Simulation summary

Cu2Zn (space group P-3m1), (10-10) surface; r²SCAN; E_surf 1.38 J m⁻²
nickel metavanadate (space group P-1); r²SCAN+U; lowest zone-center optical phonon frequency 112 cm-1
Ba3ZnNb2O9 (space group P-3m1); MPB, on r²SCAN with the gap of HSE06; smallest centre-to-centre separation of a waveguide pair at λ = 450 nm 669 nm
La3InS6 (space group R-3); r²SCAN+rVV10; max. principal κ_L (300 K, BTE, r2SCAN) 2.72 W m-1 K-1
LiLaTe2 (space group R-3m); r²SCAN; K_0 31 GPa
Li2CuSb (space group F-43m); r²SCAN; r2SCAN-BTE κ_l ∥ a at 300 K 3.88 W m-1 K-1; lattice thermal cond. κ_latt ∥ b (T = 300 K, r2SCAN, Boltzmann eq.) 3.88 W m-1 K-1; r2SCAN BTE lattice thermal conductivity along c at 300 K 3.88 W m-1 K-1; thermal-conductivity-weighted median phonon mean free path at 300 K from r2SCAN BTE calculations 11.2 nm; κ_L (avg., isotopically pure, 300 K, r2SCAN-BTE) 3.93 W m-1 K-1; four-phonon contribution to the total scattering rate of heat-carrying phonons at 300 K (BTE, r2SCAN) 25.8 %
GaC3NH12 (space group R3m), (02-21) surface; r²SCAN+rVV10; E_surf 0.18 J m⁻²
Ni2ZrAl (space group Fm-3m); r²SCAN; mass density 6.95 g/cc; formation energy ΔE_cp relative to the most competing phases 31 meV/atom; crystal binding energy relative to isolated atoms 5.25 eV per atom; density of states at the Fermi energy 0.78 per eV per atom
CdBeGe2N4 (space group I-4); r²SCAN; K_0 179 GPa
RbPd3O6 (space group C2/m); an independent-particle absorption spectrum (r²SCAN, shifted to HSE06's gap); Δn(ω→0) in the IPA 0.577; polarization-dependent absorption edge shift 0.07 eV; long-wavelength refractive index (IPA) 2.37; ion-clamped dielectric constant within the independent-particle approximation (IPA) 5.62; theoretical maximum solar cell efficiency for a film 50 nm thick 8.8 %; calculated energy of the absorption threshold above the fundamental gap 0.09 eV
full-Heusler Co2MnAl; r²SCAN+DMFT at 600 K with a fixed double counting; visible light transmittance of a 10 nm metal film (DMFT) 18 %; E_g from paramagnetic DMFT optics 0.0 eV; conductivity spectral weight from 0 to 0.5 eV in DMFT, normalised to its band-theory value 41 %; absorption coefficient at a wavelength of 5000 nm from dynamical mean-field theory 20.7 per μm; DMFT-calculated reflectivity R at λ = 5000 nm 79 %; α_sol (flat surface, DMFT) 39 %
gallium(III) sulfide(0001) surface (space group P-3m1); r²SCAN+rVV10; ionization potential 5.55 eV
Ca2Ru3O8 (space group C2/m); Boltzmann equation in the hybrid HSE06 (remark: without scattering by spins, k-mesh untested); anisotropy factor κ_lat(max)/κ_lat(min) at T = 300 K from the BTE with the HSE06 hybrid functional 2.06; lowest directional lattice thermal conductivity at 300 K from the Boltzmann transport equation with HSE06 7.74 W m-1 K-1; average lattice thermal conductivity at 300 K (HSE06) 11.6 W m-1 K-1
K2Ca2Ge2O7 (space group P-31m), (0001) surface; r²SCAN; E_surf 0.92 J m⁻²
Co5Ga6 (space group Immm); r²SCAN; spin polarization P of the electric current (P < 0 for minority spin) 0.00 %; min. plasma freq. over all directions 2.82 eV; max. eigenvalue of the ω_p tensor 3.00 eV; resistivity scaling figure of merit ρ_0 × λ 20.9 10⁻¹⁶ Ω m²; best-axis ρλ product 19.7 10⁻¹⁶ Ω m²; resistivity × electron MFP, worst axis 21.5 10⁻¹⁶ Ω m²
YFe5B2 (space group Immm); r²SCAN; E_f -0.22 eV per atom
scandium niobate (space group Cmmm); r²SCAN; K_0 203 GPa
RePd3 (space group C2/m); r²SCAN+rVV10; ratio of the second-largest to the largest principal plasma energy 0.74; solar absorptance of a flat surface 30 %; visible light transmittance of a film 10 nm thick 11 %; −ε′/ε″ (1064 nm) 0.21; reflectance (1064 nm) 73 %; reflectance contrast between polarisations at 1064 nm 10 points
calcium orthostannate (space group Pbam); HSE; phonon thermal conductivity along a at 300 K from the BTE with HSE06 force constants 7.96 W m-1 K-1; HSE06-BTE κ_l ∥ b at 300 K 8.22 W m-1 K-1; κ_L along c at 300 K (HSE06, phonon BTE) 15.84 W m-1 K-1; Λ_50 at 300 K (phonon BTE, HSE06) 31.1 nm; isotropic average of κ_l at 300 K in the absence of isotopic disorder (HSE06 Boltzmann transport calculation) 10.83 W m-1 K-1; relative contribution of four-phonon processes to the scattering of heat-carrying modes at 300 K, from the Boltzmann transport equation with HSE06 6.1 %
Mg2CdTe3 (space group Cc), (13-3) surface; r²SCAN; E_surf 0.35 J m⁻²
PbY2Te4 (space group Pnma); HSE; calculated direct band gap 1.90 eV; mass density 6.21 g/cc; formation energy ΔE_cp relative to the most competing phases 28 meV/atom
CdZnSn2Sb4 (space group I-4); Boltzmann equation in r²SCAN+rVV10 (remark: without scattering by electrons); ratio of maximum to minimum directional lattice thermal conductivity at 300 K from the Boltzmann transport equation with the r2SCAN functional 1.06; 300 K lattice thermal conductivity (LTC) in the lowest-κ direction from r2SCAN Boltzmann transport calculations 6.98 W m-1 K-1; average lattice thermal conductivity at 300 K (r2SCAN+rVV10) 7.27 W m-1 K-1
Sr4RuO6 (space group R-3c); r²SCAN; average volume per atom 14.8 Å3/atom
MnNi6As (space group Fm-3m); r²SCAN; largest site-resolved magnetic moment 3.56 μ_B; saturation magnetization 0.89 T; modulus of the electron spin polarization P(E_F) 25 %; energy change from FM to the most stable non-FM ordering 33 meV per magnetic atom
Er3TlS(110) surface (space group Pnma); r²SCAN; E_surf 1.11 J m⁻²
Ni7PdSn8 (space group P-1); r²SCAN; K_0 124 GPa
HfTa3Ga2 (space group Fmm2); r²SCAN; E_f -0.36 eV per atom
YVO4 (space group I41/amd); PBE0; E_f -3.18 eV per atom
BiScS3(001) surface (space group Pnma); r²SCAN+rVV10; E_surf 0.30 J m⁻²
ErRh2B2C (space group I4/mmm); r²SCAN (remark: 4f moments left out); total magnetic moment per atom 0.00 Bohr magnetons per atom
CsSb2S4(10-1) surface (space group P-1); r²SCAN; E_surf 0.12 J m⁻²
BaCuAs (space group P63/mmc); r²SCAN, from the Fermi surface; average plasma frequency 0.83 eV